Al2InScN4 in P-4m2; SevenNet-0 (machine-learned potential); bulk modulus B: 166 GPa
Ca4PBr5 in C2/m; hybrid DFT (HSE06); bulk modulus B: 21 GPa
Cu2SrSe2 in I4/mmm; DFT (PBEsol); bulk modulus B: 70 GPa
AgPdMg2 in P4/mmm; DFT (r2SCAN); bulk modulus B: 84 GPa
InRhIrTi in I-4m2; hybrid DFT (HSE06); bulk modulus B: 219 GPa
Ti2HfO in Cmmm; DFT (PBEsol); bulk modulus B: 162 GPa
NbTaHfC3 in I4mm; DFT (PBEsol); bulk modulus B: 304 GPa
V5Cu in Cmmm; PET-OMAD-S (machine-learned potential); bulk modulus B: 170 GPa
Mg4SnSiO8 in F-43m; SOGGA11; bulk modulus B: 136 GPa
InCuMg in F-43m; DFT (PBEsol); bulk modulus B: 64 GPa
In4P2BiSb in P3m1; SOGGA; bulk modulus B: 50 GPa
NiPtSi4 in P4/mmm; DFT (PBEsol); bulk modulus B: 156 GPa
Na2Al2PoTe3 in Fmm2; DFT (PBEsol); bulk modulus B: 25 GPa
CsNO3 in R3m; MACE-MPA-0 (machine-learned potential); bulk modulus B: 15 GPa [measured: CsNO3 (P31): bulk modulus 19.2 GPa]
Zn2CuRu in P4/mmm; DFT (PBEsol); bulk modulus B: 178 GPa
Ag2Ni3La in Cmmm; DFT (PBEsol); bulk modulus B: 123 GPa
TiSi6C7 in R3m; PET-OMAD-S (machine-learned potential); bulk modulus B: 202 GPa
Nb3TaTi2 in Cmmm; DFT (PBEsol); bulk modulus B: 154 GPa
chalcopyrite-type LiPN2; PET-OMAD-S (machine-learned potential); bulk modulus B: 134 GPa
Ca2BaSb2 in P-3m1; DFT (r2SCAN); bulk modulus B: 32 GPa
TlKS in P3m1; PET-OMat-S (machine-learned potential); bulk modulus B: 12 GPa
Al2Ag3Ca in Cmmm; DFT (PBEsol); bulk modulus B: 84 GPa
PtPdCa2H8 in C2/m; PET-OMAD-S (machine-learned potential) (remark: doubtful: it relaxed to a cell whose proportions differ from the given one's by over 8%); bulk modulus B: 44 GPa
KNaOsO4 in I-4; MACE-MPA-0 (machine-learned potential) (remark: doubtful: it relaxed to a cell whose proportions differ from the given one's by over 8%); bulk modulus B: 7 GPa